Simulation summary

compound, symmetry, functional, absorption of a small sphere in water (400 to 700 nm) [μm²/μm³], absorption of a small sphere in water (700 to 1350 nm) [μm²/μm³]
La3RuBr3, "I4_132, no. 214", r2SCAN+rVV10, 13, 5.6